Crystal  Symmetry  Case  Functional  Remark  Substitution energy [eV]
Zn8Se3Te5  P3m1  Cl substituting for Te (site 5 of 5), 1 in 15  HSE06  doubtful: it includes the strain energy of another functional's geometry  0.91